{"formula": "ordered Cd0.5Zn0.5Cl2", "case": "two-dimensional structure", "xc": "LDA", "electron affinity [eV]": 3.92}
{"formula": "WN (tungsten mononitride)", "sg": "P6_3/mmc, #194", "case": "+2.25% uniaxial strain along [1-100]", "observed": "unstrained WN (phase not stated): density = 15940 kg/m³", "xc": "PBE", "lattice parameter a [Å]": 2.899, "c-axis length [Å]": 11.54, "density ρ [g/cm3]": 15.87, "⟨dNN⟩ [Å]": 2.177, "shortest center-to-vertex distance in the W coordination polyhedron [Å]": 2.157, "longest W bond length in the first coordination shell [Å]": 2.244}
{"formula": "alpha-silicon nitride", "sg": "P31c, #159", "case": "-2.4% biaxial strain in the (10-10) plane", "xc": "MACE-MPA-0 (machine-learned potential)", "total energy per atom referenced to zero strain [meV atom⁻¹]": 18.71, "avg. in-plane stress (+ = tension) [GPa]": -12.06}
{"formula": "Fe2Pt3Pd3", "sg": "P4mm", "xc": "PBE", "remark": "doubtful: it includes the strain energy of another functional's geometry", "E_form [eV/atom]": -0.14}
{"formula": "Ge2As2Te5", "sg": "P-3m1, #164", "case": "-0.5% uniaxial strain along [11-20]", "xc": "rev-vdW-DF2", "average volume per atom [Å³/atom]": 27.6}
{"formula": "TiO2", "sg": "Fd-3m", "observed": "TiO2 (phase not stated): refractive index = 2.584 (single crystal); TiO2 (rutile, P42/mnm): electronic permittivity = 7.37 (weighted mean over directions), size of the birefringence = 0.287 (at 589 nm)", "xc": "PBEsol", "orientationally averaged electronic relative permittivity εr,∞": 3.228, "directionally averaged long-wavelength refractive index": 1.797, "signed birefringence (nε − nω)": 0.000}
{"formula": "ordered PbS0.8Se0.2", "sg": "I-4m2, #119", "xc": "RPBE", "electron effective mass [m_0]": 0.79}
{"formula": "BeCd3S2Se2", "sg": "P3m1, #156", "xc": "GLLB-SC", "electron effective mass [m_0]": 0.17}
{"formula": "AlB7N8", "sg": "Cm", "case": "+2% biaxial strain in the (001) plane", "xc": "GFN1-xTB (tight binding)", "average volume per atom [Å³/atom]": 6.7}
{"formula": "YSc2AlN4", "sg": "I-4m2", "xc": "r2SCAN", "energy per atom referenced to the I4/mmm atomic arrangement [meV atom⁻¹]": 40.97}
{"formula": "GaAl6As7", "sg": "I-4m2, #119", "xc": "PBE", "average volume per atom [Å³/atom]": 23.8}
{"formula": "TiW3", "sg": "R-3m, #166", "xc": "PBE", "average volume per atom [Å³/atom]": 16.1}
{"formula": "CuIn", "sg": "Pm-3m, #221", "xc": "RPBE", "electronic density of states near the Fermi level (within about 0.2 eV) [states/eV per atom]": 0.416, "average Fermi velocity [10⁵ m/s]": 11.11}
{"formula": "SrZn2", "sg": "Fd-3m, #227", "xc": "LDA", "electronic density of states near the Fermi level (within about 0.2 eV) [states/eV per atom]": 0.712}
{"formula": "ordered Mg0.5Zn0.5O", "sg": "P3m1, #156", "case": "+3% biaxial strain in the (0001) plane", "xc": "PBEsol", "average volume per atom [Å³/atom]": 12.3}
{"formula": "HgP2", "sg": "P43212", "xc": "PBE", "remark": "doubtful: it includes the strain energy of another functional's geometry", "E_form [eV/atom]": 0.00}
{"formula": "H2CdGeO4", "sg": "Pm, #6", "case": "-1% biaxial strain in the (001) plane", "xc": "HSE06@PBE", "calculated bandgap energy [eV]": 3.09}
{"formula": "ordered W0.5Mo0.5N", "sg": "C2/m, #12", "case": "-1% uniaxial strain along [010]", "xc": "PBE", "calculated bandgap energy [eV]": 0.00}
{"formula": "InGa2As3", "sg": "I-4m2, #119", "case": "+2.4% biaxial strain in the (001) plane", "xc": "PBEsol", "lattice parameter a [Å]": 4.198, "c-axis length [Å]": 17.05, "density ρ [g/cm3]": 5.293, "⟨dNN⟩ [Å]": 2.514, "shortest center-to-vertex distance in the Ga coordination polyhedron [Å]": 2.491, "longest Ga bond length in the first coordination shell [Å]": 2.497}
{"formula": "ordered Bi2S1.5Te1.5", "sg": "R3m, #160", "case": "-1% uniaxial strain along [1-100]", "xc": "PET-MAD-S 1.6+D3(BJ) (machine-learned potential)", "total energy per atom referenced to zero strain [meV atom⁻¹]": 0.545, "uniaxial stress (tension positive) [GPa]": -0.577}
{"formula": "Cs2Bi2Fe2O7", "sg": "P-3m1", "xc": "PBE+U", "average volume per atom [Å³/atom]": 22.8}
{"formula": "zinc-blende SiGe", "sg": "F-43m", "xc": "PBE", "relative total energy (R-3m phase taken as zero) [meV atom⁻¹]": 8.38}
{"formula": "BaCdBiF", "sg": "P4/nmm", "xc": "PET-MAD-S 1.6 (machine-learned potential)", "remark": "without LO-TO splitting", "top zone-centre optical mode [cm^-1]": 213}
{"formula": "Pb2TiSnO6", "sg": "P4mm", "xc": "RPBE", "hole effective mass (harmonic mean over directions) [m_0]": 0.692}